When SrRhCoAs2 in No. 119 is calculated with TM, the calculated Eg is 0.00 eV.
We ran HSE06 on AlSiO3 in No. 162 and found that its calculated Eg is 6.82 eV.